{"formula": "ordered AgIn0.5Ga0.5TeSe", "sg": "C2, No. 5", "case": "wavelength: 450, thickness: 2000, diameter: 20, bias: 3, gap: HSE06, bands: semilocal", "xc": "HSE06, with r2SCAN's spin-orbit correction", "calculated band gap in the photodiode [eV]": 1.01}
{"formula": "Ba4SnSb", "sg": "I4mm, No. 107", "xc": "r2SCAN", "volume [Å³ per atom]": 45}
{"formula": "Hf5NbN6", "sg": "C2/m, No. 12", "case": "(131) face", "xc": "r2SCAN", "surface energy [J/m²]": 1.6}
{"formula": "La2B3C2", "sg": "Cmmm, No. 65", "case": "(111) face", "xc": "r2SCAN", "surface energy [J/m²]": 1.0}
{"formula": "ilmenite-type MgGeO3", "sg": "R-3, No. 148", "case": "temperature: 300, grain: 20, mass of: Mg, mass: 6.9", "xc": "Boltzmann equation in r2SCAN+rVV10, with Mg's mass set to 6.9", "mean lattice thermal conductivity in grains of 20 nm at 300 K by the Boltzmann equation in r2SCAN, with one element's mass changed [W/(m K)]": 6.16}
{"formula": "Ba2GeAs2", "sg": "P2_1/c, No. 14", "xc": "r2SCAN", "net magnetic moment [μB per atom]": 0.0}
{"formula": "YZr2Bi", "sg": "Cmcm, No. 63", "xc": "r2SCAN", "bulk modulus [GPa]": 76}
{"formula": "CsAgNpS3", "sg": "Cmcm, No. 63", "xc": "r2SCAN+rVV10", "formation energy [eV per atom]": -1.5}
{"formula": "PdMoO4", "sg": "P-1", "xc": "r2SCAN+U", "share of the heat-carrying phonons' scattering that is by four-phonon collisions at 300 K by the Boltzmann equation in r2SCAN+U [%]": 4.7}
{"formula": "HfTe4", "sg": "P4/mcc, No. 124", "case": "(110) face", "xc": "r2SCAN+rVV10", "work function [eV]": 4.5}
{"formula": "CuSbS2", "sg": "Pnma, No. 62", "xc": "r2SCAN with independent particles and HSE06's gap, at long wavelengths", "long-wave birefringence by independent particles": 0.157, "long-wave refractive index by independent particles": 3.34}
{"formula": "SrZr2O5", "sg": "Cmcm", "case": "(010) surface", "xc": "r2SCAN", "surface energy [J/m²]": 1.0}